With DFT-LDA, we obtain for the (001) surface of rock-salt PbSe (space group Fm-3m) (12.5 Å film) a surface energy of 0.31 J/m².
With MACE-MPA-0 (machine-learned potential), we obtain for the (11-20) surface of PdCs2C2 (space group P-3m1, #164) (5.7 Å thin film) a surface energy of 0.13 J/m².